Calculations on MgAl₂H₈ [P2, No. 3] with G0W0@r2SCAN yield a calculated Eg,dir − Eg (G0W0, no excitonic effects) of 0.10 eV.
With G0W0@r2SCAN, we obtain for Ba2ZnB6O12 [R-3] a calculated Eg,dir − Eg (G0W0, no excitonic effects) of 0.59 eV.